{"formula": "hexafluorobutadiene adsorbed on a free sheet of graphene", "case": "coverage 0.77 per nm², intact", "xc": "r2SCAN+rVV10", "closest nonbonded C···C contact between adsorbate and surface [Å]": 3.23}